Q: What does r2SCAN give for hexagonal Sr2Zn6Sn3 (P-62m)?
A: The ε_2^inter(0.5 eV) is 9.5, the ε_2^inter(0.75 eV) is 12, the ε_2^inter(1 eV) is 20, the ε_2^inter(1.25 eV) is 20, the ε_2^inter(1.5 eV) is 25 and the ε_2^inter(2 eV) is 23.

Q: What does r2SCAN give for Sc2PtAg (P4/mmm)?
A: The heat of formation is -0.81 eV/atom.

Q: What does HSE06 give for monoclinic Na2Au2UTe4 (C2/m)?
A: The theoretical energy band gap is 0.84 eV.

Task: estimate the r2SCAN result for trigonal GaGeO3 (P-31m).
Answer: bulk elastic modulus 137 GPa

Task: estimate the r2SCAN+rVV10 shifted to the HSE06 gap result for Ag2TeCl6 (R-3).
Answer: RI at 589 nm (polarization ⊥ c) 2.37 and c-axis refractive index at 589 nm 2.26

Q: What does r2SCAN+U+rVV10 give for Co9FeO20 (P-1)?
A: The C24 is 0.0 GPa, the C25 is 5.9 GPa, the C26 is 3.3 GPa, the C34 is 0.1 GPa, the C35 is 0.1 GPa and the C36 is -0.2 GPa.

Task: estimate the r2SCAN result for monoclinic LaCuAl11 (C2/m).
Answer: heat of formation -0.16 eV/atom

Task: estimate the r2SCAN result for FeNi2Au (Pmmm).
Answer: lightness in the CIE L*a*b* color space 85, a* value -1, CIELAB b* (+ yellow, − blue) 3 and colour coordinate C* (CIELAB) 3